DFT results

| formula | system | method | remark | EIS relative to neutral DB + H2O(g) [eV] |
|---|---|---|---|---|
| Si dangling bond back-bonded to two Si and one O near the SiO2/Si(001) interface | 1.2 Å into the Si from interface 1, total charge 0, reaction: Si• + H2O → Si-OH + H | RPBE | one path at one site in one model; the released atom ends up bonded, not free; an end point may not be fully relaxed; the path dips below its start; not checked against measurements | 0.28 |